{"formula": "gas-phase dissociation CuH(hfac) → Cu(hfac) + H", "case": "hfac: hexafluoroacetylacetonato", "xc": "PBE0-D3(BJ)//ωB97X-D3(BJ)", "remark": "not checked against measurements; the double hybrid and the other functionals disagree", "ΔE_diss(0 K) [eV]": 1.78}
{"formula": "reaction ScCl3(C2H4)(g) → ScCl2(C2H4)(g) + Cl(g)", "xc": "B2GP-PLYP-D3(BJ)//ωB97X-D3(BJ)", "remark": "not checked against measurements", "ΔE_diss(0 K) [eV]": 4.62}
{"formula": "reaction ZrO(OH)(g) → Zr(OH)(g) + O(g)", "xc": "PBE0-D3(BJ)//ωB97X-D3(BJ)", "remark": "not checked against measurements", "ΔE_diss(0 K) [eV]": 7.73}
{"formula": "reaction CFBr2I(g) → CFBrI(g) + Br(g)", "xc": "CCSD(T)//ωB97X-D3(BJ)", "remark": "not checked against measurements", "ΔE_diss(0 K) [eV]": 2.47}
{"formula": "gas-phase dissociation SnCl2(thf) → SnCl2 + THF", "case": "thf: tetrahydrofuran", "xc": "r2SCAN-D4//ωB97X-D3(BJ)", "remark": "not checked against measurements", "ΔE_diss(0 K) [eV]": 0.88}
{"formula": "vapor-phase TaCl2(NH2) splitting into neutral TaCl2 and NH2 fragments", "xc": "PBE0-D3(BJ)//ωB97X-D3(BJ)", "remark": "not checked against measurements; a ground state's spin is unsure", "ΔE_diss(0 K) [eV]": 4.33}
{"formula": "gas-phase dissociation ZnH(OSiMe3) → ZnH + OSiMe3", "xc": "PBE0-D3(BJ)//ωB97X-D3(BJ)", "remark": "not checked against measurements", "ΔE_diss(0 K) [eV]": 4.38}
{"formula": "reaction HNO3(g) → HONO(g) + O(g)", "case": "parent molecule: nitric acid", "xc": "r2SCAN-D4//ωB97X-D3(BJ)", "remark": "not checked against measurements", "ΔE_diss(0 K) [eV]": 3.49}
{"formula": "reaction OsO2Cl2(g) → OsOCl2(g) + O(g)", "xc": "CCSD(T)//ωB97X-D3(BJ)", "remark": "not checked against measurements; some of this molecule's thresholds have a large triples correction", "ΔE_diss(0 K) [eV]": 4.74}
{"formula": "reaction GeCl2(NH2)2(g) → GeCl(NH2)2(g) + Cl(g)", "xc": "ωB97M-V//ωB97X-D3(BJ)", "remark": "not checked against measurements", "ΔE_diss(0 K) [eV]": 4.11}
{"formula": "the gas-phase dissociation SnPhCl3 → SnPhCl2 + Cl", "xc": "B2GP-PLYP-D3(BJ)//ωB97X-D3(BJ)", "remark": "not checked against measurements", "ΔE_diss(0 K) [eV]": 3.70}
{"formula": "gas-phase dissociation In(C5Me5) → In + C5Me5", "xc": "B2GP-PLYP-D3(BJ)//ωB97X-D3(BJ)", "remark": "not checked against measurements", "ΔE_diss(0 K) [eV]": 3.09}
{"formula": "reaction CoCl2(OH)(g) → CoCl(OH)(g) + Cl(g)", "xc": "PBE0-D3(BJ)//ωB97X-D3(BJ)", "remark": "not checked against measurements", "ΔE_diss(0 K) [eV]": 2.14}
{"formula": "vapor-phase Co(CO)(NO)(N2) splitting into neutral Co(CO)(NO) and N2 fragments", "xc": "r2SCAN-D4//ωB97X-D3(BJ)", "remark": "not checked against measurements", "ΔE_diss(0 K) [eV]": 0.97}
{"formula": "gas-phase dissociation nBu → nPr + CH2", "case": "parent molecule: butyl radical", "xc": "CCSD(T)//ωB97X-D3(BJ)", "remark": "not checked against measurements", "ΔE_diss(0 K) [eV]": 4.16}
{"formula": "reaction AsClBr2(g) → AsBr2(g) + Cl(g)", "xc": "r2SCAN-D4//ωB97X-D3(BJ)", "remark": "not checked against measurements", "ΔE_diss(0 K) [eV]": 3.11}